Calculated properties

According to r2SCAN+D3(BJ), C26H10F2N4S2 (space group P-1) (at 4 GPa) (remark: doubtful: the cell isn't fully relaxed) has a hole mass (harmonic mean over directions) of 1.158 m_e.